DFT (r2SCAN) predicts that Na2BaNp2O7 (I4/mmm) has a ΔH_f of -3.0 eV/atom. DFT (r2SCAN) predicts that Hf4ZnN2 (Cmcm) has a CIE L* of 74, a color coordinate a* of 1, a yellowness (b*) of -1 and a CIELAB chroma C* of 2. DFT (r2SCAN) predicts that Ta2Rh9Cu (P4/mmm) has a real part of the relative permittivity at 633 nm of -6.0 and an imaginary permittivity ε″ at 633 nm of 34. r2SCAN+rVV10 predicts that KNiPS4 (P42/mnm) has a m_h (∥ ab) of 3.9 mₑ. DFT (r2SCAN) predicts that SrCaAu2P2 (P-3m1) has a G-modulus of 41.0 GPa, a Young's modulus of elasticity of 104 GPa, a transverse contraction ratio of 0.27, a volumetric mass density of 7.37 g cm⁻³, a bulk modulus of elasticity of 70.1 GPa and an elastic anisotropy (universal index) of 0.50. r2SCAN+rVV10 predicts that Sn5Te7 (C2/m) has a shortest Sn–Te bond length of 2.94 Å. DFT (r2SCAN) predicts that Gd4B3C4 (P2/m) has a magnetic moment of 0.0 Bohr magnetons per atom. DFT (r2SCAN) gives Zr6As2O (C2/m) an unscreened Drude plasma energy of 2.76 eV, an unscreened plasma energy (minimum over polarisation directions) of 1.99 eV, a first (lowest) plasmon energy of 17.66 eV, a solar absorptivity of the opaque material of 45 %, a visible transmittance T_vis at a film thickness of 10 nm of 21 % and a width of the hyperbolic region of 0.00 eV.